DFT-HSE06 run on monoclinic HfO2 [P21/c], Sc on Hf's site next to Ti on Hf's site finished: total magnetic moment in charge state +2 = 3 Bohr magnetons, total magnetic moment in charge state 0 = 1 Bohr magnetons, total magnetic moment in charge state -1 = 0 Bohr magnetons, total magnetic moment in charge state -2 = 1 Bohr magnetons, total magnetic moment in charge state -3 = 2 Bohr magnetons